With r²SCAN with HSE06 band edges, we obtain for an arsenic interstitial (As_i) in magnesium arsenide (Ia-3, no. 206) (remark: further charges may be stable) a unpaired electrons (charge +3) of 0.00, a unpaired electrons (charge +2) of 1, a unpaired electrons (charge 0) of 1 and a unpaired electrons (charge -1) of 0.00.

Calculations on interstitial Cr in MgO (Fm-3m) with r²SCAN with HSE06 band edges yield a unpaired electrons (charge +3) of 3, a unpaired electrons (charge +2) of 4, a unpaired electrons (charge +1) of 5 and a unpaired electrons (charge 0) of 4.

With r²SCAN with HSE06 band edges, we obtain for chlorine substituting for oxygen (Cl_O) in HgNa2O2 (I4/mmm, no. 139) a unpaired electrons (charge +1) of 0.00, a unpaired electrons (charge 0) of 1 and a unpaired electrons (charge -1) of 0.00.

With r²SCAN+rVV10 with HSE06 band edges, we obtain for N on O's site in TiSnO3 (P21/m) (site 2e at 0.31 0.25 0.39) (remark: further charges may be stable) a unpaired electrons (charge +3) of 0.00, a unpaired electrons (charge +2) of 1, a unpaired electrons (charge +1) of 0.00 and a unpaired electrons (charge -1) of 0.00.

Calculations on antisite copper on the gallium sublattice (Cu_Ga) in GaCuOS (P2_1/c, no. 14) with r²SCAN with HSE06 band edges (remark: further charges may be stable) yield a unpaired electrons (charge 0) of 2 and a unpaired electrons (charge -1) of 1.

Calculations on yttrium substituting for strontium (Y_Sr) in rock salt strontium telluride with r²SCAN+rVV10 with HSE06 band edges (remark: further charges may be stable) yield a unpaired electrons (charge +1) of 0.00 and a unpaired electrons (charge 0) of 1.

With r²SCAN with HSE06 band edges, we obtain for boron substituting for tin (B_Sn) in SnCaSr (Pnma, no. 62) a unpaired electrons (charge 0) of 1 and a unpaired electrons (charge -1) of 0.00.

Calculations on As on Al's site in CuAu-ordered InAlAs2 (P-4m2) with r²SCAN+rVV10 with HSE06 band edges yield a unpaired electrons (charge +2) of 0.00, a unpaired electrons (charge +1) of 1 and a unpaired electrons (charge 0) of 0.00.

With r²SCAN+rVV10 with HSE06 band edges, we obtain for zirconium substituting for lanthanum (Zr_La) in CuLa3GeSe7 (P6_3, no. 173) a unpaired electrons (charge +1) of 0.00, a unpaired electrons (charge 0) of 1, a unpaired electrons (charge -1) of 0.00 and a unpaired electrons (charge -3) of 0.00.

Calculations on magnesium substituting for aluminum (Mg_Al) in krieselite (Al2GeO4F2) with r²SCAN with HSE06 band edges (remark: further charges may be stable) yield a unpaired electrons (charge 0) of 1 and a unpaired electrons (charge -1) of 0.00.

With r²SCAN with HSE06 band edges, we obtain for fluorine substituting for oxygen (F_O) in o-hafnium oxide (Pca2_1, no. 29) (4a site at (0.13, 0.43, 0.36)) a unpaired electrons (charge +1) of 0.00, a unpaired electrons (charge 0) of 1 and a unpaired electrons (charge -1) of 0.00.

With r²SCAN+rVV10 with HSE06 band edges, we obtain for chromium substituting for zinc (Cr_Zn) in ZnCdSe2 (P3m1, no. 156) a unpaired electrons (charge +1) of 3 and a unpaired electrons (charge 0) of 4.